{"formula": "V6SiC4", "sg": "Cmcm", "xc": "r²SCAN", "absorption of a small sphere in water (400 to 700 nm) [μm²/μm³]": 14, "absorption of a small sphere in water (700 to 1350 nm) [μm²/μm³]": 4.8}